{"formula": "ordered GeSe0.25S0.75", "sg": "P-1, #2", "case": "interstitial C atom, an ordered alloy", "xc": "r2SCAN+rVV10", "QTAIM charge of the C atom with the defect in the +2 charge state [e]": -0.94, "QTAIM charge of the C atom with the defect in the +1 charge state [e]": -1.00, "QTAIM charge of the C atom with the defect in the 0 charge state [e]": -1.08, "QTAIM charge of the C atom with the defect in the -1 charge state [e]": -1.09, "QTAIM charge of the C atom with the defect in the -2 charge state [e]": -1.15}